DFT results

1. InGaZnO4 (amorphous), Zn atom (bonded to 4 O; 3.29 Å from the defect) at an O vacancy (charge 0; the missing O was bonded to 2 In and 2 Ga; nearest metals In at 1.6 Å, Ga at 2.0 Å, Ga at 2.4 Å, In at 2.6 Å and Zn at 2.9 Å): HSE06 on r2SCAN geometries (remark: such values missed their lab check; a learned potential made the glass) zinc-67 quadrupolar coupling C_Q -17.2 MHz